Simulation summary

Crystal  Space group  Method  Interband ε2 (0.5 eV)  Interband ε2 (0.75 eV)  Interband ε2 (1 eV)  Interband ε2 (1.25 eV)  Interband ε2 (1.5 eV)  Interband ε2 (2 eV)
LiPuRuRh  F-43m  DFT (r2SCAN)  52  43  37  34  26  32